Calculated properties

With r2SCAN on r2SCAN+rVV10 geometries, we obtain for HfS2 (P-3m1) with Nb on 2.08% of the Hf sites (3.1×10²⁰ cm⁻³) (bulk layered crystal, periodic array of neutral dopants, at the undoped r2SCAN+rVV10 lattice, site symmetry 2/m, no spin-orbit coupling) (remark: not checked against measurements; another form is close in energy, and other methods may prefer it) a mean energy of the minority-spin Nb d level in the conduction band (above the valence band edge) of 1.45 eV, a bottom of the minority-spin Nb d level in the conduction band (above the valence band edge) of 1.28 eV, a top of the minority-spin Nb d level in the conduction band (above the valence band edge) of 1.53 eV, a filling of the minority-spin Nb d level in the conduction band of 0.0 % and a share on Nb of the minority-spin Nb d level in the conduction band of 40 %.